Calculated properties

r²SCAN run on MgHfPtPd [F-43m] finished: formation energy = -0.92 eV atom⁻¹
rVV10 run on rhombohedral TaSe2 [No. 166], [11-20] axis strained uniaxially by -1.5% finished: lowest zone-center optical phonon frequency (negative if imaginary) = 137.5 cm-1
PBEsol run on Bi3SbO2Se4 [Cm] (remark: doubtful: the cell and its end members may not have kept one structure) finished: mixing enthalpy with respect to Cmc21 Bi2OSe2 and Cmc21 Sb2OSe2 = -8.950 meV atom⁻¹
M05-2X run on monoclinic NaAuBaTeSe [No. 3], [010] axis strained uniaxially by -1.6% finished: calculated smallest valence-to-conduction band gap at the same k-point = 5.436 eV
PBEsol run on cubic ordered Mg0.5Zn0.5Sc [No. 225] finished: mean atomic volume = 19.9 Å3/atom
HSE06 run on orthorhombic HfPt [No. 63], cell parameters taken from TiPt finished: calculated band gap Eg = 0.00 eV
PET-MAD-S 1.6 (machine-learned potential) run on hexagonal Zn7Al [No. 187] finished: mean atomic volume = 15.2 Å3/atom
PBEsol run on trigonal SrLaAg2Sb2 [No. 164] (remark: doubtful) finished: Drude ħω_p (c-axis component) = 1.586 eV, ρλ along the c-axis = 70.66 10⁻¹⁶ Ω m²